DFT results

Z-phase TaCrN in P4/nmm was studied in DFT-PBEsol, where its volume equals 10.9 Å³ per atom.
Within DFT-r2SCAN, Mo3Si4 in I4/mmm is found to have a resistivity from phonons at 300 K (in the basal plane) of 36.09 μΩ cm, a resistivity from phonons at 300 K (along c) of 40.29 μΩ cm, an electron-phonon coupling constant λ of 0.185 and an electrons' mean free path at 300 K of 10.46 nm.
Ba2Cu2HfS5 in C2/m was studied in DFT-r2SCAN, where its mean electron mass equals 0.48 electron masses.
Within DFT-HSE06, CsMgBeF5 in P1 is found to have a volume of 19.2 Å³ per atom.
Within DFT-HSE06, La2CoGe in R3m is found to have a calculated band gap of 0.00 eV.
Within DFT-PBEsol, BaSrCa4P4 in C2/m is found to have an energy of formation of -1.15 eV per atom.
Within MACE-MPA-0 (machine-learned potential), Ba3Lu2Se6 in I4/mmm is found to have an energy of formation of -1.90 eV per atom.
IrPtSn4 in P4/mmm (-0.8% biaxial strain in the (001) plane) was studied in SG4, where its calculated band gap equals 0.00 eV.
W3TiN4 in Pm was studied in PBEsol+DMFT, where its largest lasting moment of a d shell in the paramagnet equals 0.000 μB, its largest instantaneous moment of a d shell equals 1.400 μB and its mass enhancement of the quasiparticles equals 1.008.
GaAlNSb in Cc was studied in PET-OMat-S (machine-learned potential), where its bulk modulus equals 86 GPa.
KLi2PS4 in I-42m (constrained to the KLi2AsS4 lattice) was studied in DFT-HSE06, where its lowest optical phonon at the zone centre (negative if imaginary) equals 87.17 cm⁻¹.
Within r2SCAN+D3(BJ), BaSr2O3 in P-3m1 is found to have a volume of 18.3 Å³ per atom.